Calculated properties

According to DD-PBE0, one N atom replacing one O atom in a-InGaZnO₄ at a reduced density of 5.24 g/cm³ (oxygen site, original nearest neighbors: Ga 1.87 Å, In 2.11 Å, In 2.15 Å) (remark: a learned potential made the glass; not checked against measurements, and a related check on crystals missed; a single hole may be bound too weakly; one site in one model) has an effective correlation energy U of -0.34 eV.
At the r2SCAN+rVV10 level, SiMe4 adsorbed on amorphous Si3N4 with 4.3 NH2 and 4.3 NH per nm² (coverage 0.86 per nm², intact) (remark: not checked against measurements; one small patch, and a learned potential made the glass; the surface is metastable, as it has a lower form) shows an adsorption energy E_ads (negative = exothermic) of -0.46 eV.
According to rev-vdW-DF2//r2SCAN+rVV10, the reaction O-Zr(C5H5)(NMe2)2* + H → O-Zr(C5H5)(NMe2)(NMeCH2)* + H2 (hydrogen abstraction by a radical; following O-H* + ZrCp(NMe2)3 → O-Zr(C5H5)(NMe2)2* + HNMe2; the grafted Zr is bonded to one O of the surface) on SiO₂(101) (α-cristobalite, 4.9 single silanols/nm²) (lateral cell size 1.63 nm²) (remark: not checked against measurements) has a reaction energy from separated reactants to separated products of -0.85 eV, an E(adsorbed products before desorption) − E(separated reactants) of -0.90 eV and a desorption energy of the gas-phase product of 0.05 eV.
According to DFT-PBEsol, hexagonal wurtzite ZnO ((0001) layer, -3% biaxial strain, lowest polarization-inversion path found with no constraint on the path, 48 formula units) (remark: not checked against measurements) has a ferroelectric switching barrier of 74.5 meV per formula unit.
According to DFT-HSE06, a Si atom (bonded to 3 Si at 2.35 to 2.41 Å; 2.1 Å from the defect's centre; 3.0 Å into the Si from the interface) at a Si vacancy (charge -1; spin moment 1 μB; 4.8 Å into the Si from the interface) in a stack of SiO₂ on (110)-oriented Si (remark: one small model of the interface) has a ground-state IAO charge of Si of -0.22 e.
According to a mean-field microkinetic model on optB88-vdW//rev-vdW-DF2 (worse than guessing on published processes), thermal ALD of Ru on Ru(0001) using Ru(p-cymene)(CHD) and O₂ (doses: 10 Pa for 2 s then 100 Pa for 10 s, with 5 s purges, chd: 1,3-cyclohexadiene, cymene: p-cymene) (remark: this model missed its lab check; the model has no sink for the precursor's carbon, so any that stays limits growth) has a low-temperature edge of the ALD window for temperatures scanned from 50 to 400 °C of 350 °C.
At the optB88-vdW//r2SCAN+rVV10 level, the reaction C3H9OSi* + H2O → C3H10OSi + OH* at a full inhibitor layer of (dimethylamino)trimethylsilane (bound by SiMe3(NMe2) + H* → SiC3H9* + C2H7N; 3.9 per nm²) on amorphous Ta₂O₅ surface bearing 4.7 OH groups per nm² (slab cell with a surface area of 1.27 nm²) (remark: r2SCAN+rVV10 missed its lab check on layers' densities and losses; one patch of a glass that a learned potential made; the slab has a lower form) shows an activation energy from the adsorbed state of 0.87 eV, a ΔETS (vs. separated reactants) of 0.13 eV, a reaction energy with the products still adsorbed, referenced to the separated reactants of -0.39 eV, a reaction energy from the separated reactants to the separated products of 0.78 eV and a desorption energy of the gaseous by-product of 1.17 eV.
According to HSE06 (partly with r2SCAN force constants) + T-matrix and Boltzmann transport, substitutional Ba on the Si site in zinc-blende carborundum (charge state +2, 4 unpaired electrons, free-carrier scattering neglected, defect concentration 1 × 10²⁰ cm⁻³, T = 300 K, RTA) (remark: the same calculation in r2SCAN missed its lab check on dopants that give free carriers; the defect's scattering is probably a little low; leaves out scattering by the defect's spin or reorientation; may not be converged in the phonon mesh) has a ν at 50% cumulative κL of 5.5 THz and a MFP below which phonons contribute 50% of the lattice thermal conductivity of 140 nm.
According to DFT-PBEsol, Mg at the Σ11 (113)[1-10] symmetric tilt grain boundary in fcc Ir (one solute atom per 0.86 nm²) (remark: the same calculation in r2SCAN missed its lab check) has a lowest segregation energy, referenced to a substitutional site in bulk Ir (negative values favour segregation) of -0.25 eV.
At the DFT-r2SCAN level, Al on W's site in W (space group Pm-3n) (the lowest of the inequivalent sites) shows an Al Bader charge of 1.58 e, an Al site moment, m(Al) of 0.0 μ_B, a defect relaxation volume of -2.6 Å3 and a shortest Al-W interatomic distance of 2.81 Å.
According to transition-state theory on rev-vdW-DF2//r2SCAN+rVV10 (no better than guessing on published processes), the initial uptake of SiH3Cl with no inhibitor on pristine p(2×2) Ge(100) with tilted dimers versus an amorphous SiO₂ surface with a coverage of 4.1 OH per nm² (P_prec = 10 Pa) (remark: this method missed its lab check on sticking probabilities; first steps on ideal surfaces, not a film's selectivity; one patch of a glass that a learned potential made; the limits are for a further step that takes 1 s or no time; the slab has a lower form; this approach missed its lab check on selectivity) has a decadic logarithm of the rate of uptake on adsorbate-free Ge normalised to that on SiO₂ (lower bound, 400 °C) of 1.7, a decadic logarithm of the rate of uptake on adsorbate-free Ge normalised to that on SiO₂ (lower bound, 500 °C) of 0.1, a decadic logarithm of the rate of uptake on adsorbate-free Ge normalised to that on SiO₂ (lower bound, 600 °C) of -1.2, an upper limit on the base-10 logarithm of the ratio of precursor uptake rates on bare germanium versus SiO₂ at 400 °C of 4.5, an upper limit on the base-10 logarithm of the ratio of precursor uptake rates on bare germanium versus SiO₂ at 500 °C of 3.9 and an upper limit on the base-10 logarithm of the ratio of precursor uptake rates on bare germanium versus SiO₂ at 600 °C of 3.5.
According to RPBE//rev-vdW-DF2, the conversion of adsorbed CHC(O)O and adsorbed oxygen into adsorbed CC(O)O and adsorbed OH on Mo(321) has an activation energy Ea (reference: reactants adsorbed separately) of 1.17 eV.
According to RPBE//rev-vdW-DF2, W(CH3C(CH2)(CH3)N)((CH3)3CN) adsorbed on Si-terminated tetragonal WSi2(112) (remark: the same calculation in rev-vdW-DF2 missed its lab check) has a formation energy taking W(s), CH₄(g), NH₃(g) and H₂(g) as the reference states of 6.94 eV.
According to ωB97M-V//ωB97X-D3(BJ), gaseous MoCp2F (name: bis(cyclopentadienyl)fluoromolybdenum) has a lowest-energy spin multiplicity of 2.
According to DFT-PBEsol, 4-atom Co cluster on the Ti(0001) surface (most stable isomer lying flat on the surface) (remark: the program warned about an electronic state; the slab's magnetism may be an artefact; its magnetic state differs between methods) has a d_min(Co-Co) in the cluster of 2.50 Å, a shortest adsorbate–Ti(surface) distance of 2.18 Å, a net spin magnetization of the cluster by Hirshfeld partitioning of 0.0 μ_B and a metal–support adhesion energy of the whole cluster, with the free cluster held in its adsorbed shape (positive if bound) of 17.25 eV.
At the r2SCAN+rVV10//rev-vdW-DF2 level, the reaction SiI2* → SiI* + I* on Ni-terminated δ-Ni2Si(100) (axes b < a < c) (remark: the same calculation in rev-vdW-DF2 missed its lab check; the saddle has no imaginary mode on a rigid slab; the top lies below the separated reactants or products) shows an ETS − E(gas-phase reactant) of -4.00 eV.
At the B2GP-PLYP-D3(BJ)//ωB97X-D3(BJ) level, the gas-phase DEA reaction MoOBr₄ + e⁻ → MoOBr₃ + Br⁻ (remark: not checked against measurements) shows a thermochemical threshold at 0 K of -1.62 eV.
At the DFT-r2SCAN level, non-polar orthorhombic (Pbcn) Hf0.5Zr0.5O2 with Sc on 6.25% of the cation sites and compensating vacancies on 1.56% of the O sites (stress-free, one quasi-random Hf15Zr15Sc2O63 cell) (remark: not checked against measurements) shows a ΔE relative to the polar Pca2_1 phase of 65.8 meV per formula unit.
At the B3LYP-D4/C-PCM level, the transition state in the aqueous oxidation of the Si-Si bond of SiH(SiH3)2-SiH3 (a cluster model of silicon) by H2O2 with HCl (3 further explicit waters, etchant at 1 mol/L, its parts already together, one-step oxidation; at this point: 2 Si-O bonds form, Si-Si breaks, O-O breaks and H transfer) shows a d(Si–Si) for the bond to the leaving group of 2.457 Å, an absolute value of the imaginary frequency of 605 cm^-1, a r(Si–O, forming) of 2.616 Å and an angle of the bond being formed to the leaving-group bond of 49 degrees.
According to rev-vdW-DF2//r2SCAN+rVV10, the reaction SiH2* → SiH* + H* (decomposition of an adsorbed fragment; the group's H moves to a surface Si atom that is two bonds from its site) bridging the two atoms of one dimer (Si and Ge) on otherwise unpassivated Si(001)-(2×1) (lateral cell area of 2.36 nm²) (remark: not checked against measurements; the path was followed in a higher electronic state) has a ΔE_rxn of 0.10 eV.
According to ωB97X-D3(BJ), gaseous IrMe(CO)4⁻ (doublet, anion of: tetracarbonyl(methyl)iridium) has a vibrational zero-point energy of 1.828 eV.
According to rev-vdW-DF2//r2SCAN+rVV10, the etch step (*Si)SiF3 + HF(g) + H2O(g) → *SiH + H2O(g) + SiF4(g) (HF breaking the last Si-Si back bond, with H2O as the proton's relay; once the site has reacted with 2 HF) on (2×1)-reconstructed Si(100) carrying one H on every dimer atom (A = 1.18 nm² per surface cell) (remark: r2SCAN+rVV10 missed its lab check on barriers) has an activation barrier relative to the adsorbed state of 1.37 eV, an apparent activation barrier relative to the separated reactants of 0.63 eV and a reverse barrier height referenced to the adsorbed products of 2.43 eV.
According to transition-state theory on r2SCAN+rVV10, the reaction Hacac → acac* + H* (by O-H scission; Hacac = acetylacetone (enol)) on amorphous HfO₂ surface bearing 6.7 OH groups per nm² (cell footprint 1.19 nm², gas pressure set to 10 Pa) (remark: this method missed its lab check on sticking probabilities; one patch of a glass that a learned potential made; with estimated vibrations) has a log10 of the pre-exponential factor for the reaction from the adsorbed state in s⁻¹ at 250 °C of 12.8 and a common logarithm of the forward reaction rate coefficient (per second, from the adsorbed state) at 250 °C of 11.0.
At the a collision-limit estimate on CCSD(T)//PBE0-D3(BJ) level, the gas-phase reaction AlF3(AsH3) → AlF3 + AsH3 (remark: not checked against measurements) shows a common logarithm of an upper bound on the high-pressure-limit rate constant in s⁻¹ at 200 °C of 9.8, a common logarithm of an upper bound on the high-pressure-limit rate constant in s⁻¹ at 300 °C of 11.0 and a common logarithm of an upper bound on the high-pressure-limit rate constant in s⁻¹ at 400 °C of 11.8.
At the HSE06-D3(BJ)//r2SCAN+rVV10 level, tricarbonyl(trimethylenemethane)ruthenium adsorbed on a full inhibitor layer of acetic acid (bound by AcOH + OH* → C2H3O2* + H2O; 4.5 per nm²) on hydroxylated m-ZrO₂(1̄11) with 4.5 bridging OH/nm² (slab cell with a surface area of 1.33 nm²) (remark: not checked against measurements) shows a molecular adsorption energy (negative if bound) of -0.77 eV.
According to r2SCAN+rVV10, pristine monolayer hexagonal BN (h-BN), free-standing, with a single cesium atom on it (in its adsorbed configuration) (remark: this method missed its lab check) has an atom-to-midplane distance of the sheet of 3.41 Å.
According to DFT-r2SCAN, Mn at the Cu(111)/3C-SiC(111) coincidence interface with Si-terminated SiC (interfacial solute density of one atom per 0.72 nm², 13:9 surface cells in coincidence at 13.9°, SiC side strained by -1.4% and -1.4%) (remark: not checked against measurements; an idealized interface, with no sites tried inside the SiC) has a lowest segregation energy, referenced to a substitutional site in bulk Cu (negative values favour segregation) of -0.31 eV.
According to harmonic transition-state theory on RPBE//rev-vdW-DF2, CH₂CNHC(ads) → CH₂CNC(ads) + H(ads) on CoSi(100) with mixed Co/Si termination has a base-10 logarithm of the forward reaction rate constant in s⁻¹ at 200 °C of -0.4, a base-10 logarithm of the forward reaction rate constant in s⁻¹ at 300 °C of 2.0, a base-10 logarithm of the forward reaction rate constant in s⁻¹ at 400 °C of 3.6 and a log10(k_rev/s⁻¹) at 300 °C, per site at unit coverages of -1.8.
According to RPBE on rescaled r2SCAN geometries, Cl trapped at a vacancy of Au in AuAl2 (space group Fm-3m) (Cl next to 8 Al, including the vacancy's formation, Cl taken from HCl with release of H2, removed Au referred to the pure element) (remark: not checked against measurements) has a dissolution energy neglecting zero-point vibrations of 3.72 eV.
At the rev-vdW-DF2 level, CH₂CC(ads) on Ni(111) (remark: this method missed its lab check) shows an E_form using CH₄ gas and H₂ gas as references of 3.65 eV.
At the HSE06 ΔSCF on r2SCAN+rVV10 geometries level, a surface O atom (bonded to H and 2 Al, and to Zr of the adsorbate; donating 2 H bonds to O; level with the adsorbate-free surface's top heavy atom; one of 3 alike) beside intact adsorbed ZrF4 on (0001)-oriented α-Al₂O₃ with its surface hydroxylated to 15.3 bridging OH per nm² (at a coverage of 0.73/nm²) (remark: its lab check passed, but had no case like this) shows an O 1s core-electron binding energy (CEBE) from the adsorbate-free substrate's vacuum level on a scale anchored to one measured line of 535.91 eV and an O 1s chemical shift referenced to the substrate's own O 1s line of 1.76 eV.
At the r2SCAN-D4/SMD//B3LYP-D4 with no outer waters and a literature proton hydration energy level, the aqueous half-reaction [Fe(C4H4O6)(H2O)4]⁺ + e⁻ ⇌ [Fe(C4H4O6)(H2O)3] + H2O (ligand, in any protonation state: L-tartrate) (remark: the same calculation in ωB97M-V/SMD missed its lab check; the method's mean absolute error on like measurements is 0.26 V) shows a standard reduction potential E° versus the standard hydrogen electrode of 0.26 V.